{"formula": "In2Ga3As4Sb", "sg": "R3m", "xc": "PET-OMat-S (machine-learned potential)", "remark": "without LO-TO splitting", "highest zone-center phonon [cm-1]": 243}
{"formula": "monoclinic KSnH", "sg": "P2₁/m", "xc": "PET-OMat-S (machine-learned potential)", "remark": "without LO-TO splitting", "highest zone-center phonon [cm-1]": 1411}
{"formula": "tetragonal Mg₂TiCd", "sg": "P4/mmm", "xc": "SG4", "remark": "without LO-TO splitting", "highest zone-center phonon [cm-1]": 296}
{"formula": "Fe7Si2O12", "sg": "C2/c", "xc": "PBEsol", "remark": "without LO-TO splitting", "highest zone-center phonon [cm-1]": 815}